PET-OMat-S (machine-learned potential) run on zinc-blende BeSe [F-43m], -0.8% biaxial strain in the (110) plane finished: E_strain = 1.185 meV/atom, average in-plane stress (tensile positive) = -1.398 GPa
HSE06 hybrid DFT run on tetragonal NbAs [#109], -2.4% (100) biaxial strain finished: E_strain = 18.39 meV/atom, average in-plane stress (tensile positive) = -6.825 GPa
PET-MAD-S 1.6 (machine-learned potential) run on orthorhombic InAl2N3 [#44], biaxially strained by +3.6% in the (001) plane, cell otherwise fixed finished: E_strain = 37.14 meV/atom, average in-plane stress (tensile positive) = 12.90 GPa
DFT (PBEsol) run on InP, -1% (110) biaxial strain finished: E_strain = 2.085 meV/atom, average in-plane stress (tensile positive) = -1.304 GPa
r2SCAN+rVV10 run on orthorhombic YBi3O4Se2 [#38], +0.5% (001) biaxial strain finished: E_strain = 0.588 meV/atom, average in-plane stress (tensile positive) = 1.069 GPa
MACE-MPA-0 (machine-learned potential) run on Al2PSb [P-4m2], -1% biaxial strain in the (110) plane finished: E_strain = 1.588 meV/atom, average in-plane stress (tensile positive) = -1.036 GPa
r2SCAN meta-GGA run on monoclinic Cd2Zn3O5 [#8], under uniaxial strain of -1.2% in the [100] direction finished: E_strain = 0.719 meV/atom, σ (uniaxial, tension positive) = -1.416 GPa
r2SCAN+D3(BJ)-ATM run on LaAgOSe [P4/nmm], +1% uniaxial strain along [001] finished: E_strain = 0.385 meV/atom, σ (uniaxial, tension positive) = 0.628 GPa